Simulation summary

amorphous InGaZnO4 (cooled at 270 K/ps), In atom (bonded to 5 O at 2.04 to 2.41 Å), defect-free, quenched sample 6 by LAK on r2SCAN geometries (remark: such values missed their lab check, which had only other elements; a learned potential made the glass) → quadrupole coupling C_Q of ¹¹⁵In 235 MHz